Calculated properties

At the PBE level, a (11-20) surface slab of AlHf (about 8 Å thick, with Mn for the outermost Al) shows a work function of 3.3 eV.
According to PBE+D3(BJ), an atomically thin sheet of Ga2In2SSe3 in Cm (1 layer) has a cleavage energy of 0.3 J/m2.